Task: estimate the transition-state theory on optB88-vdW//r²SCAN+rVV10 result for the reaction O-H* + MoF6 → O-MoF5* + HF at a full inhibitor layer of ethanol (bound by EtOH + OH* → C2H5O* + H2O; 3.4 per nm²), less one molecule per cell, on amorphous SiO2 surface bearing 4.1 OH groups per nm² (supercell area 1.45 nm², p_gas = 10 Pa) (remark: not checked against measurements; one patch of a glass that a learned potential made; the slab has a lower form; with estimated vibrations).
Answer: Arrhenius activation energy of the reaction from the adsorbed state at 400 °C 0.63 eV, log10 k_fwd (k_fwd in s⁻¹, adsorbed reactant) at 400 °C 5.8, log10 of the rate constant of the reverse reaction in s⁻¹ at 400 °C 12.1 and log10 of the reaction probability at 400 °C -7.3